| Crystal | Symmetry | System | Theory | Remark | Result |
|---|---|---|---|---|---|
| gas-phase reaction MoO2(OEt)2 → MoO2(OEt) + OEt | - | - | ωB97M-V//PBE0-D3(BJ) | not checked against measurements | ΔH<sub>diss</sub>(298 K) of the bond 392.2 kJ mol⁻¹; ΔG<sub>rxn</sub> at 298 K and 1 bar 332 kJ mol⁻¹; ΔG<sub>rxn</sub> at 500 K and 1 bar 290 kJ mol⁻¹; ΔG<sub>rxn</sub> at 700 K and 1 bar 247 kJ mol⁻¹ |
| Zn interstitial in a-InGaZnO<sub>4</sub> | - | charge state +2, averaged over cells | r2SCAN+rVV10 on r2SCAN geometries | not checked against measurements; a learned potential made the glass; a lower path may be missing | migration barrier over 10 Å from the lowest-energy site 1.92 eV |
| amorphous oxide of In and Zn in the atomic ratio 1:2 | - | O atom (bonded to 3 In and 1 Zn; 3.45 Å from the defect) at interstitial H (charge -1; as a hydroxyl; nearest metals Zn at 2.3 Å, Zn at 2.6 Å, Zn at 2.6 Å, Zn at 2.6 Å and Zn at 2.7 Å) | HSE06 on r2SCAN geometries | such values missed their lab check; a learned potential made the glass; it may ionize in a larger cell; metals trap two of the electrons, and in HSE06 such forms are almost never as stable as charge +1 | C_Q(¹⁷O) 2.45 MHz |
| IrAl | Pm-3m | randomly placed Ir atoms on Al sites, 2.8 per 100 lattice sites, or 6% of the Al sites | r2SCAN on PBEsol geometries | a cell changed shape, which a film might not allow | approximate percentage of the projected density of states at E<sub>F</sub> on Ir atoms 99 %; approximate percentage of the projected density of states at E<sub>F</sub> on Al atoms 1 % |